optB86b-vdW on r²SCAN geometries gives Zn on N's site in Ti2N (space group P42/mnm) (rich limits set by the pure elements or spontaneous vacancies, ignoring other compounds) (remark: not checked against measurements) a solution energy (Ti-rich, Zn from bulk Zn) of 3.14 eV and a solution energy (N-rich, Zn from bulk Zn) of 7.49 eV. PBEsol on r²SCAN geometries gives sodium at an interstitial site in iridium silicide IrSi (space group Pnma, No. 62) (remark: not checked against measurements; it pushes an atom of Ir off its site) a solution energy (against bulk Na) of 3.44 eV. PBEsol on rescaled r²SCAN geometries gives one Br atom captured by the Ru monovacancy in ruthenium silicide RuSi (space group Pm-3m, No. 221) (Br coordinated by 8 Si and 4 Ru, vacancy formation energy included, Br referenced to Br2 gas and removed Ru to elemental Ru) (remark: not checked against measurements) a solution energy (without zero-point energy) of 6.92 eV and a solution energy (with zero-point energy from r2SCAN) of 6.94 eV. PBEsol on r²SCAN geometries gives an extra Ir atom in low-density amorphous SiO2 (q = -1, E_F = E_g/2 above the VBM, average of the lowest-energy sites of all cells) (remark: not checked against measurements; the glass is a bond-switching model) a solution energy (against bulk Ir) of 5.82 eV and a solution energy (against a free Ir atom) of -2.56 eV. optB86b-vdW on r²SCAN geometries gives beryllium at the carbon position in tantalum carbide Ta2C (space group P-3m1, No. 164) (Δμ_i ≤ 0 and vacancy E_f ≥ 0 as the only bounds on the rich limits, no limits from other compounds) (remark: not checked against measurements) a solution energy (Ta-rich, Be from bulk Be) of 1.44 eV and a solution energy (C-rich, Be from bulk Be) of 3.43 eV. RPBE on r²SCAN geometries gives iron at the zirconium position in zirconium nitride ZrN (space group Fm-3m, No. 225) (remark: not checked against measurements) a solution energy (against bulk Fe and bulk Zr) of 3.52 eV. r²SCAN on r²SCAN+rVV10 geometries predicts that one He atom in amorphous Y2O3 (at one cell's lowest site, centred 1.78 Å from the nearest atom of the undisturbed glass, closest contact He to O 2.42 Å) (remark: not checked against measurements; a learned potential made the glass; bonds of the glass change; counted from a lower form of the glass) has a solution energy (from the free gas, negative if bound) of 0.30 eV. r2SCAN gives one B atom captured by the Pd monovacancy in palladium silicide Pd2Si (space group P-62m, No. 189) (energetically preferred Pd site, B adjacent to 2 Si and 4 Pd, includes forming the vacancy, boron uptake from B2H6 giving off H2, removed atom going to pure palladium) (remark: not checked against measurements; a site further from the vacancy may bind it more) a solution energy (without zero-point energy) of 2.74 eV and a solution energy (with zero-point energy) of 2.38 eV. optB86b-vdW on r²SCAN geometries gives vanadium at the titanium position in titanium silicide TiSi2 (space group Cmcm, No. 63) (remark: not checked against measurements) a solution energy (against bulk V and bulk Ti) of 0.94 eV. PBEsol on r²SCAN geometries gives La on Si's site in ZrSi2 (space group Cmcm) (the lowest of the inequivalent sites, rich limits set by the pure elements or spontaneous vacancies, ignoring other compounds) (remark: not checked against measurements) a solution energy (Zr-rich, La from bulk La) of 2.45 eV and a solution energy (Si-rich, La from bulk La) of 3.58 eV. r2SCAN gives Y on Si's site in Ni2Si (space group Pnma) (remark: not checked against measurements) a solution energy (against bulk Y and bulk Si) of 2.17 eV. r2SCAN predicts that indium at an interstitial site in titanium silicide TiSi (space group Pnma, No. 62) (remark: not checked against measurements; it pushes an atom of Si off its site) has a solution energy (against bulk In) of 5.90 eV. PBEsol on r²SCAN geometries gives interstitial V in amorphous Ni50Zr50 (largest-void insertion with ionic relaxation, mean of the per-site values) (remark: not checked against measurements; a learned potential made the glass) a solution energy (against bulk V) of 0.65 eV and a solution energy at the easiest hop's saddle (against bulk V) of 1.49 eV. RPBE on r²SCAN geometries predicts that Sn on Hf's site in Hf (space group P63/mmc) (remark: not checked against measurements) has a solution energy (against bulk Sn) of -0.74 eV. r²SCAN+rVV10 predicts that one Ne atom in a-LaAlO3 (energetically preferred site in one glass model, centered 2.54 Å from the nearest atom of the unperturbed network, closest approach Ne–O at 2.65 Å) (remark: not checked against measurements; a learned potential made the glass) has a solution energy (from the free gas, negative if bound) of 0.11 eV and a zero-point correction to the solution energy of 0.03 eV. RPBE on r²SCAN geometries gives gold at the nickel position in nickel silicide Ni3Si (space group Pm-3m, No. 221) (remark: not checked against measurements) a solution energy (against bulk Au and bulk Ni) of 1.33 eV.